Simulation summary

formula & symmetry & case & method & result & observed \\
\hline
CdTiO3 & Pnma & - & r2SCAN meta-GGA & density 6.30 g/cm³; energy above competing phases 27 meV/atom; cohesive energy 5.38 eV/atom & density 6.5 g/cm³ (orthorhombic, 298 K) \\
Ti$_3$W$_2$Si$_3$O & P6$_3$/mcm & - & r2SCAN meta-GGA & volume 13 Å³/atom & - \\
Ir13Al12Si16 & Pm-3m & neutral Ir vacancy, Ir-rich & r2SCAN meta-GGA & defect formation energy 0.2 eV & - \\
Ba$_4$CuAsS$_3$ & P6$_3$/mmc & neutral sulfur-site vacancy, S-rich conditions & r2SCAN meta-GGA & defect formation energy 5.0 eV & - \\